Q: What does r2SCAN give for a vacancy on the Al sublattice in beta-nickel monoaluminide (remark: not checked against measurements)?
A: The one third of the trace of the isotropic elastic dipole tensor, Tr(P)/3 (positive if the defect expands the lattice) is -6.2 eV.

Q: What does DD-r²SCAN give for the Co interstitial in silicon (ground-state structure at each charge state q)?
A: The one third of the trace of the isotropic elastic dipole tensor, Tr(P)/3, in the +1 charge state with the Fermi energy at the valence-band edge (positive if the defect expands the lattice) is 2.2 eV.

Task: estimate the RPBE result for H on N's site in rock-salt TiN in Fm-3m (remark: not checked against measurements).
Answer: one third of the trace of the isotropic elastic dipole tensor, Tr(P)/3 (positive if the defect expands the lattice) -0.4 eV

Q: What does DD-r²SCAN give for P substituting for Ge in zinc-blende SiGe in #216 (ordered alloy, lowest-energy configuration for each charge state) (remark: not checked against measurements)?
A: The one third of the trace of the isotropic elastic dipole tensor, Tr(P)/3, in the +1 charge state with the Fermi energy at the valence-band edge (positive if the defect expands the lattice) is -2.7 eV.